DFT results

Compound, Space group, Case, Functional, Remark, Result
wurtzite-type Al0.83Sc0.17N with yttrium substituted on 2.08% of the cation sites, -, "stress-free, single Al39Sc8YN48 special quasirandom structure, collective polarization reversal through the hexagonal-BN-like intermediate", GGA-PBEsol, not checked against measurements, polarization switching barrier 116.9 meV per formula unit; end-point energy difference of the switching path (final minus initial) at fixed dopant arrangement 1.2 meV per formula unit
Mg-doped polar orthorhombic HfO2 (Pca2₁) with Mg on 3.12% of cation sites and charge-compensating vacancies on 1.56% of O sites, -, "(001) layer under equibiaxial strain of -1%, one Hf31MgO63 special quasi-random cell, domain-wall-free polarization reversal through the tetragonal phase", r2SCAN+rVV10, this method missed its lab check; real films switch at far lower fields, "theoretical intrinsic coercivity from the steepest slope of the polarization-reversal path, forward 16.8 MV/cm; backward-switching intrinsic E_c, from the steepest gradient of the energy–polarization path 14.8 MV/cm"
gas-phase ion-pair formation e⁻ + SeMe(NCO) → SeMe⁺ + NCO⁻ + e⁻, -, -, CCSD(T)//ωB97X-D3(BJ), not checked against measurements, thermochemical threshold E_th(0 K) 7.90 eV
"HfO2-covered, gallium-terminated GaAs(001)", -, O atom (bonded to 2 Ga at 1.90 Å and 1 Hf at 2.08 Å; at the interface) in a stack, r2SCAN ΔSCF on HSE06 geometries, atoms' shifts narrowly missed their lab check; one small model of the interface, O 1s chemical shift from the average binding energy in the bulk-like region of the amorphous HfO2 0.34 eV
Cu, Fm-3m, "open step along [11-2] on the (111) surface, unreconstructed, one layer high, from the vicinal (243) surface with terraces 7.6 Å wide", r2SCAN+rVV10 on rescaled PBEsol geometries, such dipoles came out smaller than the few measured ones, electric dipole moment of one repeat length of step (positive for work function change ΔΦ < 0) 0.315 D
rutile TiO2 with 1 Ti replaced by Al and 1 by Ta in a supercell of 8 formula units, -, "(110) layer lattice-matched by strain to RuO2, lowest in energy of the arrangements tried, Cm space group, parent rutile cell axes with a ≤ b", PBEsol on r2SCAN+rVV10 geometries, not checked against measurements; for one orientation of the dopants, site-averaged aa component of the Ta Born effective charge tensor 7.18 e; average Ta Born charge Z* parallel to b 7.18 e; mean Born effective charge Z*_cc of Ta 8.37 e; site-averaged aa component of the O Born effective charge tensor -2.91 e; average O Born charge Z* parallel to b -2.91 e; mean Born effective charge Z*_cc of O -3.28 e
dissociation of gaseous BaBr into Ba and Br atoms, -, -, CCSD(T)//ωB97X-D3(BJ), not checked against measurements, bond dissociation energy D_0 3.92 eV
H interstitial near the interfaces of a Hf0.5Zr0.5O2/SiO2/Si(001) gate stack, -, "1.4 Å into the amorphous Hf0.5Zr0.5O2 from interface 3, the second interface of SiO2 with Hf0.5Zr0.5O2, bonded to 1 O at charge +1, bonded to 1 Hf + 1 Zr at charge -1", HSE06 hybrid DFT, one site in one model, "total spin magnetic moment (q = -1) 0.00 μB; minimum bond length at the H atom (H–Hf bond), charge state -1 1.961 Å; IAO-based partial atomic charge on H at total charge -1 -0.30 e"